DFT results

HCHO adsorbed on the (0001) surface of Ru precovered with 1.9 chd per nm², 1.59 nm² cell, chd: 1,3-cyclohexadiene; rev-vdW-DF2; shortest interfacial C–Ru bond, adsorbate C to surface Ru 2.14 angstrom; shortest interfacial O–Ru bond, adsorbate O to surface Ru 2.15 angstrom; maximum C–H bond distance in the adsorbate 1.11 angstrom; intra-adsorbate C–O bond length 1.42 angstrom